DFT results

HSE06 on r2SCAN geometries gives an O atom (bonded to 4 In; 2.63 Å from the defect) at an O vacancy holding two H (charge +2; as one H on metal and a hydroxyl; the missing O was bonded to 2 In and 1 Ga; nearest metals Ga at 1.7 Å, In at 2.3 Å, In at 2.9 Å, In at 3.3 Å and Zn at 3.4 Å) in amorphous In-Ga-Zn oxide (In:Ga:Zn = 3:1:1) (remark: such values missed their lab check; a learned potential made the glass; includes a lasting rearrangement of the glass; the sign means little, as η is near 1) a nuclear quadrupole coupling constant C_Q of ¹⁷O of 2.06 MHz.
LAK on r2SCAN geometries predicts that an O atom (bonded to 1 In, 1 Ga and 1 Zn; to 1 In, 1 Ga and 2 Zn without the defect; 3.98 Å from the defect) at interstitial H (charge +1; as a hydroxyl; nearest metals Ga at 2.5 Å, Zn at 2.6 Å, Zn at 2.8 Å, In at 2.9 Å and In at 2.9 Å) in amorphous In-Ga-Zn-O (In:Ga:Zn = 2:3:1) (remark: such values missed their lab check; a learned potential made the glass) has a nuclear quadrupole coupling constant C_Q of ¹⁷O of 4.58 MHz.